Computed values

formula  case  method  distance between the Cu and O atoms of the reacting bond in the first reactant [Å]  MBO(Cu–O) for the reacting bond in the first reactant  q_Hirshfeld(Cu) in the first reactant [e]  length of the reacting B–H bond in the second reactant [Å]  Mayer bond order of the second reactant's reacting boron–hydrogen bond  net atomic charge of B in the second reactant from Hirshfeld analysis [e]
the gas-phase ligand exchange Cu(hfac)(vtms) + BH3 → CuH(vtms) + BH2OC(CF3)(CHC(CF3)(O))  hfac: hexafluoroacetylacetonate, vtms: vinyltrimethylsilane, SiC5H12  ωB97X-D3(BJ)  1.97  0.84  0.46  1.20  0.98  0.18